First-principles data

## MgO, O-site P, in its lowest form at each charge
DFT (r2SCAN) results
remark: not checked against measurements
Ω_rel for q = +1 with E_F at the valence-band maximum: 19.2 Å^3
relaxation volume in charge state +1 with the Fermi level at the conduction band minimum: 29.0 Å^3

## GaInO4Zn (No. 10), H–Li defect pair (H_i–Li_Zn), with its cations ordered, in its lowest form at each charge
hybrid DFT (HSE06) results
remark: not checked against measurements
defect relaxation volume for q = 0: 0.0 Å^3
slope of the defect formation energy versus biaxial strain in the (001) plane (tensile positive) for charge state 0: 28 meV/%
∂E_form/∂ε for [100] uniaxial loading with free lateral relaxation, tensile strain positive, charge 0: 3 meV/%

## cubic diamond (C), substitutional Be impurity, in its lowest form at each charge
DFT (r2SCAN) results
remark: the spin is unsure
defect relaxation volume for q = 0: 4.3 Å^3
slope of the defect formation energy versus biaxial strain in the (001) plane (tensile positive) for charge state 0: -215 meV/%
minimum ∂E_form/∂ε over orientations, uniaxial tension along [110] with lateral relaxation, charge state 0: -118 meV/%
strain sensitivity of the defect formation energy under [110] uniaxial tensile stress, signed maximum over orientations (q = 0): -94 meV/%

## bixbyite In2O3 (Ia-3), Si on In's site next to interstitial H, in its lowest form at each charge
hybrid DFT (HSE06) results
remark: not checked against measurements
Ω_rel for q = +2 with E_F at the valence-band maximum: -4.3 Å^3
relaxation volume in charge state +2 with the Fermi level at the conduction band minimum: 7.5 Å^3
biaxial strain coefficient of the defect formation energy ((001) plane, tensile positive), lowest value over all orientations, charge state +2, Fermi energy at the valence-band edge: -5 meV/%
maximum dE_f/dε over defect orientations for biaxial tensile strain in the (001) plane, q = +2, E_F at the VBM: 77 meV/%
strain derivative of the defect formation energy for uniaxial stress along [110] (tensile strain positive), charge state +2, E_F at the VBM, minimum over defect orientations: -31 meV/%
max ∂E_form/∂ε for [110] uniaxial stress, tension positive, maximum taken over orientations, charge state q = +2, ε_F = VBM: 46 meV/%

## monoclinic HfO2, C at an interstitial site, in the lowest form on its migration path
DFT (PBEsol) results
remark: a rival form or path lies close; not checked against measurements
Ω_rel for q = -2 with E_F at the valence-band maximum: 14.4 Å^3
relaxation volume in charge state -2 with the Fermi level at the conduction band minimum: 11.5 Å^3

## GaN, H at an interstitial site, in its lowest form at each charge
DFT (r2SCAN) results
remark: not checked against measurements
Ω_rel for q = +1 with E_F at the valence-band maximum: 7.1 Å^3
relaxation volume in charge state +1 with the Fermi level at the conduction band minimum: 12.8 Å^3
change in formation energy per unit tensile biaxial strain in the (001) plane for charge state +1 with the Fermi level at the valence band maximum: -121 meV/%
dE^f/dε under [100] uniaxial tension, charge state +1, E_F = E_V: -41 meV/%

## α-Al2O3, Ru at an interstitial site, in the lowest form on its migration path
DFT (r2SCAN) results
remark: not checked against measurements
Ω_rel for q = +2 with E_F at the valence-band maximum: 16.0 Å^3
relaxation volume in charge state +2 with the Fermi level at the conduction band minimum: 31.9 Å^3

## NTa (No. 187), H trapped at a vacancy of Ta, H next to 2 Ta and 4 N
DFT (r2SCAN) results
remark: rough, from a coarse k-mesh
defect relaxation volume: -2.7 Å^3

## zinc-blende CSi, P–B defect pair (P_Si–B_Si), in its lowest form at each charge
hybrid DFT (HSE06) results
remark: not checked against measurements
defect relaxation volume for q = 0: -9.1 Å^3
lower bound over defect orientations of the formation energy change per unit tensile biaxial strain in the (001) plane, defect charge 0: 173 meV/%
largest (most positive or least negative) strain derivative of the formation energy among defect orientations, (001) biaxial tension, q = 0: 179 meV/%
minimum ∂E_form/∂ε over orientations, uniaxial tension along [110] with lateral relaxation, charge state 0: 89 meV/%
strain sensitivity of the defect formation energy under [110] uniaxial tensile stress, signed maximum over orientations (q = 0): 95 meV/%

## Ag (No. 225), F at an interstitial site, most stable site, F next to 6 Ag
DFT (r2SCAN) results
remark: rough, from a coarse k-mesh
defect relaxation volume: 14.6 Å^3

## AlAs, As antisite on the Al site, in its lowest form at each charge
DFT (r2SCAN) results
remark: not checked against measurements
Ω_rel for q = +2 with E_F at the valence-band maximum: 3.1 Å^3
relaxation volume in charge state +2 with the Fermi level at the conduction band minimum: -3.2 Å^3
change in formation energy per unit tensile biaxial strain in the (001) plane for charge state +2 with the Fermi level at the valence band maximum: -15 meV/%
dE^f/dε under [110] uniaxial tension, charge state +2, E_F = E_V: -7 meV/%

## hexagonal La2O3 (No. 164), N at an interstitial site, in the lowest form on its migration path
DFT (r2SCAN) results
remark: not checked against measurements
Ω_rel for q = +3 with E_F at the valence-band maximum: 18.4 Å^3
relaxation volume in charge state +3 with the Fermi level at the conduction band minimum: 19.3 Å^3

## zinc-blende SZn, Zn-site Cu, in its lowest form at each charge
hybrid DFT (HSE06) results
remark: not checked against measurements
Ω_rel for q = -1 with E_F at the valence-band maximum: -4.0 Å^3
relaxation volume in charge state -1 with the Fermi level at the conduction band minimum: -14.1 Å^3
change in formation energy per unit tensile biaxial strain in the (001) plane for charge state -1 with the Fermi level at the valence band maximum: 16 meV/%
dE^f/dε under [110] uniaxial tension, charge state -1, E_F = E_V: 8 meV/%

## Si2Ti (No. 63), O at an interstitial site
DFT (r2SCAN) results
ΔV_rel, 216-site supercell: 12.7 Å^3
minimum interatomic distance between the defect atom and Si: 1.64 angstrom
Q_Bader(O), defect atom: -1.61 e

## AlN, Pt at an interstitial site, in the lowest form on its migration path
hybrid DFT (HSE06) results
remark: not checked against measurements
defect relaxation volume for q = 0: 19.2 Å^3

## Ta (No. 229), Au-vacancy complex (v_Ta–Au_Ta), in the lowest form on its migration path
DFT (PBEsol) results
remark: this method missed its lab check
defect relaxation volume: -9.5 Å^3